{"compound": "TiSi2", "space_group": "Cmcm", "system": "V(Ti)–N(i) pair", "method": "PBEsol", "remark": "not checked against measurements", "E_f − E_f,min for N sites, Ti-rich limit bounded by zero native defect formation energy [eV]": 2.01, "E_f − E_f,min for N sites, Si-rich limit bounded by zero native defect formation energy [eV]": 0.00, "ΔEf relative to the most stable N site (midpoint chemical potentials) [eV]": 0.20}
{"compound": "HfSi", "space_group": "Pnma", "system": "V(Hf)–N(i) pair", "method": "RPBE", "remark": "not checked against measurements", "E_f − E_f,min for N sites, Hf-rich limit bounded by zero native defect formation energy [eV]": 5.57, "E_f − E_f,min for N sites, Si-rich limit bounded by zero native defect formation energy [eV]": 0.00, "ΔEf relative to the most stable N site (midpoint chemical potentials) [eV]": 2.19}
{"compound": "CuAl", "space_group": "C2/m", "system": "interstitial N next to a vacancy of Al, vacancy on the 4i Al site whose nearest neighbor is Cu at 2.43 Å, cell with β = 125°", "method": "PBEsol", "remark": "not checked against measurements; a lower pair with a displaced host atom isn't counted; probably only metastable against splitting into two defects", "E_f − E_f,min for N sites, Cu-rich limit bounded by zero native defect formation energy [eV]": 0.93, "E_f − E_f,min for N sites, Al-rich limit bounded by zero native defect formation energy [eV]": 1.86, "ΔEf relative to the most stable N site (midpoint chemical potentials) [eV]": 1.40}
{"compound": "Al3Ni", "space_group": "Pnma", "system": "V(Ni)–N(i) pair", "method": "PBEsol", "remark": "not checked against measurements; a lower pair with a displaced host atom isn't counted", "E_f − E_f,min for N sites, Al-rich limit bounded by zero native defect formation energy [eV]": 0.00, "E_f − E_f,min for N sites, Ni-rich limit bounded by zero native defect formation energy [eV]": 1.11, "ΔEf relative to the most stable N site (midpoint chemical potentials) [eV]": 0.19}